{"formula": "SnO2 in the amorphous state", "case": "one Ar atom, at one cell's bottleneck, in a ring of 5 Sn and 5 O atoms, centred 1.1 Å from the nearest atom of the undisturbed glass, closest contact Ar to O 2.54 Å", "xc": "PBE0-D3(BJ) on r2SCAN+rVV10 geometries", "remark": "not checked against measurements; a learned potential made the glass; bonds of the glass change; a lower path may be missing", "activation energy of permeability (peak of the lowest-barrier path across the glass, gas-phase reference) [eV]": 5.20, "diffusion barrier (highest point on the lowest-barrier path through the glass, relative to the lowest-energy site) [eV]": 3.49}
{"formula": "bixbyite In2O3", "sg": "Ia-3, cubic", "case": "defect pair of N on the O site and Ga on the In site (NO–GaIn), charge 0, spin 1/2, on the In site with 6 O at a mean 2.19 Å, about C1 symmetry, nucleus: In with 5 O at 2.10 to 2.22 Å and 1 N at 2.49 Å, 2.49 Å from the atom with the most spin", "xc": "PBEsol on HSE06 geometries", "remark": "the isotropic part lacks core polarization", "Fermi contact hyperfine parameter a of ¹¹⁵In [MHz]": -148, "axial component of the ¹¹⁵In hyperfine tensor, (A∥ − a_iso)/2 [MHz]": 11.4}
{"formula": "fluorinated monoclinic HfO2(001) surface bearing 7.6 bridging F/nm², after 5.7 O/nm² were each substituted by 2 F", "case": "reaction O(surface) + F2(g) → 2 F(surface) + 1/2 O2(g), surface unit cell of 1.05 nm²", "xc": "HSE06//r2SCAN+rVV10", "remark": "not checked against measurements; the starting surface has a lower form", "coverage-averaged reaction energy, 0 → this coverage [eV]": -4.43}
{"formula": "rutile GeO2", "sg": "P42/mnm", "case": "Co on Ge's site, net spin 0 μB at charge -1 and 1 μB at charge -2, in a metastable form at charge -2", "xc": "DFT-HSE06", "remark": "a lower electronic state was found; such values missed their lab check", "emission FWHM at 0 K for hole capture in charge state -2 [eV]": 0.66}
{"formula": "zincblende GaAs", "sg": "F-43m, cubic", "case": "defect pair of a Ga vacancy and Te on the As site (VGa–TeAs), spin state with total moment 2 μB for defect charge 0 and 1 μB for defect charge -1", "xc": "DFT-HSE06", "remark": "from an extrapolated curve; such barriers missed their lab check, and real ones can be far lower", "classical barrier to electron trapping by the defect in charge state 0, from configuration-coordinate curves [eV]": 0.92, "activation barrier for capture of an electron at charge 0, Marcus model [eV]": 1.34, "classical barrier for hole capture at charge state -1 (configuration-coordinate diagram) [eV]": 0.07, "Marcus barrier for hole capture in charge state -1 [eV]": 0.04}
{"formula": "Si–O bond cleavage of Si(OH)3–OSi(CH3)3 by HF in aqueous solution (cluster model of a silylated oxide or low-k dielectric film)", "case": "plus 3 explicit H2O, etchant conc. 1 M, proceeding associatively", "xc": "PBE0-D3(BJ)/SMD//B3LYP-D4", "remark": "this method missed its lab check; the change with temperature is unreliable", "log10 of the reaction rate per bond in 1/s from the Eyring equation at 80 °C with 1 M etchant": 1.8}
{"formula": "diamond cubic Si", "case": "defect pair of a F interstitial defect and a substitutional Sn dopant (F_i–Sn_Si), total magnetic moment 0 μB for q = +1 and 1 μB for q = 0, metastable configuration at q = +1", "xc": "DFT-r2SCAN", "remark": "it has rearranged away from the named sites; one charge is never the lowest (negative U); the pair isn't bound at some charges; from an extrapolated curve; such values missed their lab check", "relaxation energy in charge state 0, from the equilibrium geometry of charge state +1 [eV]": 0.04, "mean number of phonons emitted (Huang–Rhys factor) on relaxing in charge state 0 from the charge +1 geometry": 4.9}
{"formula": "amorphous phase of InGaZnO4 (3 K/ps quench)", "case": "O atom (bonded to 2 In, 1 Ga and 1 Zn; to 1 In, 1 Ga and 1 Zn without the defect; 3.15 Å from the defect) at an O vacancy with one H 2.2 Å away (charge -1; as H on metal; the missing O was bonded to 1 In, 1 Ga and 2 Zn; the metals nearest to the vacant site are Ga at 1.7 Å, Zn at 1.8 Å, Zn at 2.3 Å, In at 2.4 Å and Zn at 2.9 Å)", "xc": "LAK on r2SCAN geometries", "remark": "such values missed their lab check; a learned potential made the glass; metals trap two of the electrons, and in HSE06 such forms are almost never as stable as charge +1", "¹⁷O quadrupole coupling C_Q (eQV_zz/h) [MHz]": 2.72}
{"formula": "hydroxylated α-cristobalite SiO2(101) (single silanols, 4.9 OH/nm²)", "case": "band of the Si-O stretch of OH bonded to Si (mixed with the motion of the slab's own bonds; 5 modes per cell) at the reacting site after the step O-SiMe3* + Al2Me6 → O-Al2Me5* + SiMe4 (earlier: SiMe3(NMe2) binds at O-H and loses NMe2 as HNMe2), 1.6 nm² supercell", "xc": "DFT-PBEsol", "remark": "the product may have lower forms", "d_avg of the bonds involved in the stretching mode [Å]": 1.629}
{"formula": "amorphous In-Zn oxide (In:Zn = 2:1)", "case": "In atom (bonded to 6 O at 2.15 to 2.35 Å), defect-free, quenched sample 5", "xc": "DFT-r2SCAN", "remark": "such values missed their lab check, which had only other elements; a learned potential made the glass", "nuclear quadrupole interaction constant C_Q(¹¹⁵In) [MHz]": -189, "quadrupole asymmetry parameter η": 0.64}
{"formula": "non-crystalline Hf0.5Zr0.5O2 layer over a non-crystalline SiO2 underlayer", "case": "Si atom (bonded to 3 O at 1.66 to 1.70 Å and 1 Zr at 2.88 Å; 1.4 Å from the defect's centre; 0.9 Å into the amorphous SiO2 from the interface) at an O vacancy (charge 0; 0.3 Å into the amorphous Hf0.5Zr0.5O2 from the interface) in a stack", "xc": "r2SCAN ΔSCF on HSE06 geometries", "remark": "atoms' shifts narrowly missed their lab check; one small model of the interface; the frozen core made Si's shifts 12% too large in test molecules", "Si 2p binding energy shift relative to the average inside the defect-free amorphous SiO2 [eV]": -1.85}
{"formula": "short-circuited bottom SrRuO3(001) (SrO-terminated) / tetragonal P4mm PbTiO3(001) / top Al(001) capacitor", "case": "17 cation layers ending in TiO2, cubic perovskite SrRuO3 and fcc Al coherently strained to the film, ideal abrupt interfaces, single-domain, P ↓, layers numbered downward from the top", "xc": "r2SCAN+rVV10", "remark": "not checked against measurements; an electrode reconstructed", "DOS at the Fermi level in cation layer 7 [per eV per cation]": 0.22, "DOS at the Fermi level in cation layer 8 [per eV per cation]": 0.0024, "DOS at the Fermi level in cation layer 9 [per eV per cation]": 0.21, "DOS at the Fermi level in cation layer 10 [per eV per cation]": 0.0028, "DOS at the Fermi level in cation layer 11 [per eV per cation]": 0.27, "DOS at the Fermi level in cation layer 12 [per eV per cation]": 0.0040}
{"formula": "O interstitial near where Al2O3 meets the (0001) face of GaN", "case": "interface 1: Ga-polar GaN (0001) vs. amorphous Al2O3, site 3.8 Å inside the Al2O3, bonded to 2 Al + 1 O when charged 0, to 3 Al when charged -2", "xc": "DFT-HSE06", "remark": "one site in one model; this method missed its lab check", "isotropic 17O hyperfine splitting constant of the atom bearing the most spin density, in the -1 charge state [MHz]": -84.7}
{"formula": "bare TiN(100)", "case": "band of the antisymmetric Ti-N stretch of N bonded to Mo and five Ti (mixed with the N-Mo stretch of Mo bonded to Cl, N and two O; the higher in wavenumber of 2 such; one mode per cell) at the reacting site after the step MoO2Cl2 → MoO2Cl* + Cl*, 1.2 nm² cell", "xc": "r2SCAN+rVV10", "remark": "not checked against measurements; the product may have lower forms", "IR intensity per cell with the field normal to the surface [km/mol]": 0.0}
{"formula": "cleavage of the Si–As bond between SiF3 and AsH2 by HF2⁻ (aq), cluster model of arsenic-doped Si", "case": "plus 3 explicit H2O, etchant conc. 1 M, proceeding associatively", "xc": "ωB97M-V/C-PCM//B3LYP-D4", "remark": "this method missed its lab check; no saddle was found, so a constrained structure stands in for it", "activation free energy from the separated reactants to the first transition state (Si–F bond formation) at 25 °C [kJ mol⁻¹]": 39.8}
{"formula": "β-Si3N4(0001) with 6.0 NH2 and 6.0 NH per nm²", "case": "band of the symmetric Si-N stretch of NH bonded to two Si (mixed with the antisymmetric Si-O stretch of O bonded to C and Si; the lower in wavenumber of 2 such; one mode per cell) at the reacting site after the step N-H* + Si(nPr)(OMe)3 → N-Si(nPr)(OMe)2* + MeOH, 1.5 nm² cell", "xc": "DFT-PBEsol", "remark": "not checked against measurements; the product may have lower forms", "IR intensity per cell with the field normal to the surface [km/mol]": 9.5}